Q: What does DFT (PBEsol) give for MnCs2I6 (space group Fm-3m)?
A: The enthalpy of formation is -1.08 eV/atom.

Task: estimate the RPA@r²SCAN result for A15 Cr3Ge.
Answer: enthalpy of formation -0.14 eV/atom

Q: What does RPA@r²SCAN give for MgMoMn2B4 (space group Pmmm)?
A: The enthalpy of formation is -0.31 eV/atom.

Task: estimate the DFT-LDA result for Ni4Al3 (space group I4/mmm) (remark: doubtful: it includes the strain energy of another functional's geometry).
Answer: enthalpy of formation -0.45 eV/atom

Task: estimate the MACE-MPA-0 (machine-learned potential) result for MoU2 (space group I4/mmm).
Answer: enthalpy of formation 0.08 eV/atom

Q: What does DFT-LDA give for W3HfC2N2 (space group R-3m) (remark: doubtful: it includes the strain energy of another functional's geometry)?
A: The enthalpy of formation is -0.36 eV/atom.

Q: What does r2SCAN meta-GGA give for NiTaGe (space group P4/nmm)?
A: The enthalpy of formation is -0.39 eV/atom.

Q: What does HSE06 hybrid DFT give for VCaNO2 (space group I4/mcm) (remark: doubtful: it includes the strain energy of another functional's geometry)?
A: The enthalpy of formation is -2.06 eV/atom.

Q: What does r²SCAN+D3(BJ)-ATM give for Sc2Sr2BaO6 (space group I4/mmm)?
A: The enthalpy of formation is -3.38 eV/atom.

Task: estimate the r2SCAN meta-GGA result for FePb4S2Te3 (space group I4mm) (remark: doubtful: it includes the strain energy of another functional's geometry).
Answer: enthalpy of formation -0.31 eV/atom

Task: estimate the optB88-vdW result for SnPb2Si3C6 (space group P1) (remark: doubtful: it includes the strain energy of another functional's geometry).
Answer: enthalpy of formation 0.84 eV/atom

Q: What does DFT (PBEsol) give for InC4O2F2 (space group P-1)?
A: The enthalpy of formation is -0.81 eV/atom.

Task: estimate the r2SCAN meta-GGA result for Mn2Cu2TeO6 (space group C2/m) (remark: not the ground state).
Answer: enthalpy of formation -1.21 eV/atom

Q: What does SCAN give for TiGe2 (space group I4/mmm) (remark: doubtful: it includes the strain energy of another functional's geometry)?
A: The enthalpy of formation is -0.32 eV/atom.

Q: What does r2SCAN meta-GGA give for LiInS (space group R-3m)?
A: The enthalpy of formation is -0.53 eV/atom.

Q: What does SCAN give for Al5InPSb5 (space group P3m1) (remark: doubtful: it includes the strain energy of another functional's geometry)?
A: The enthalpy of formation is -0.23 eV/atom.